DFT results

* orthorhombic tin monosulfide (SnS) (Amm2), P atom occupying a S lattice site (4-fold site), 1-in-12 replacement: DFT-HSE06 DOS within ~0.4 eV of E_F 0.175 states/eV per atom
* tetragonal CaLa₂Cu₃ (P4/mmm), Ce atom occupying a La lattice site, 1-in-8 replacement: DFT-PBEsol DOS within ~0.4 eV of E_F 1.143 states/eV per atom
* tetragonal GaAlNP (P-4m2), Sn atom occupying an Al lattice site, 1-in-8 replacement: DFT-r2SCAN energy of substitution 2.48 eV
* trigonal Mg₆Pd₂Cu(11-20) surface (P-3m1), slab thickness = 6.9 Å: DFT-HSE06 calculated band gap 0.00 eV
* CuGaGe (F-43m): PBEsol+D3 (remark: doubtful: it includes the strain energy of another functional's geometry) formation energy -0.05 eV atom⁻¹
* Fe2Ni3Al3 (Amm2): DFT-HSE06 net spin moment 0.82 μB per atom
* V₂GaC MAX phase, Fe atom occupying a vanadium lattice site, 1-in-16 replacement: r²SCAN+rVV10 DOS within ~0.4 eV of E_F 0.549 states/eV per atom, spin polarization near the Fermi level -2.65 %, largest single-site spin moment (m_max) 2.447 μ_B
* K2MnI5 (I4mm), (100) surface, 8.3 Å film: vdW-DF largest single-site spin moment (m_max) 3.999 μ_B
* trigonal Ni₂Zn₂Ge (P-3m1): DFT-HSE06 DOS within ~0.2 eV of E_F 0.341 states/eV per atom
* Bi2Te2Se (P21/m), (010) surface, 4.3 Å film: DFT-HSE06 VBM depth below vacuum 5.65 eV
* tetragonal LaIrCoP₂ (I-4m2): PET-OMat-S (machine-learned potential) c44 10.53 GPa, VRH Poisson's ratio 0.384
* CaTiN2 (Pmmn), Si substituting for N (6-fold site), 1 in 16: DFT-PBEsol (remark: doubtful) net magnetic moment of the simulation cell (spin only) 0.119 μ_B, largest single-site spin moment (m_max) 0.032 μ_B